Calculated properties

r²SCAN+rVV10 predicts that trigonal GeBi3SbTe7 (P3m1) (-1.2% biaxial strain parallel to (0001)) has a calculated energy gap of 0.69 eV.
WC predicts that cubic Ni7Pd (Fm-3m) has a net magnetic moment μ of 0.61 μ_B/atom.
PBEsol gives orthorhombic TaNb2C3 (Immm) a density of states within about 0.2 eV of the Fermi energy of 0.339 states/eV per atom.
PBEsol gives InAl3O6 (R3) a ρ of 5.081 g/cm3, an average nearest-neighbor distance of 1.904 Å, a cell parameter a of 4.974 Å, a lattice constant c of 13.35 Å and an average distance from the In site to its 6 nearest neighbors of 2.171 Å.
r²SCAN+D3(BJ) gives tetragonal TeBr2 (P42/mnm) (under an applied pressure of 2 GPa) a volume change of -13.89 %.
PBEsol gives tetragonal TaNbN (P4/nmm) an atomic volume of 12.9 Å³/atom.
HSE06 predicts that trigonal ZrS2 (P-3m1) has a calculated direct gap Eg,dir of 2.297 eV.
MACE-MPA-0 (machine-learned potential) gives rhombohedral WNb4C5 (R-3m) an atomic volume of 11.2 Å³/atom.